{"formula": "CaIr2P2", "sg": "P3_221", "case": "temperature: 600, carriers: electrons, doping: 19", "xc": "DFT-r2SCAN", "electron drift mobility along the second-best axis at T = 600 K from AMSET [cm² V⁻¹ s⁻¹]": 26, "ratio of POP to total scattering rate for electrons in the pristine crystal at T = 600 K [%]": 80, "Fröhlich scattering rate for electrons in the pristine material at 600 K [per ps]": 44.4, "electron mobility at n = 10¹⁹ cm⁻³ and 600 K (AMSET) [cm² V⁻¹ s⁻¹]": 26, "σ (AMSET, n_e = 10¹⁹ cm⁻³, T = 600 K) [S/cm]": 85, "peak n-type thermoelectric power factor S²σ at 600 K along the most favorable axis, from AMSET [μW/(cm K²)]": 98.9}
{"formula": "Cu2GeS2Te2Zn", "sg": "Pmn2_1", "case": "temperature: 600, carriers: electrons, doping: 19", "xc": "DFT-r2SCAN", "electron drift mobility along the second-best axis at T = 600 K from AMSET [cm² V⁻¹ s⁻¹]": 25, "ratio of POP to total scattering rate for electrons in the pristine crystal at T = 600 K [%]": 75, "Fröhlich scattering rate for electrons in the pristine material at 600 K [per ps]": 74.8, "electron mobility at n = 10¹⁹ cm⁻³ and 600 K (AMSET) [cm² V⁻¹ s⁻¹]": 18, "σ (AMSET, n_e = 10¹⁹ cm⁻³, T = 600 K) [S/cm]": 29, "peak n-type thermoelectric power factor S²σ at 600 K along the most favorable axis, from AMSET [μW/(cm K²)]": 32.0}